[DFT (r2SCAN)] dilithium iron disulfide in No. 7: formation energy from the elements = -1.07 eV atom⁻¹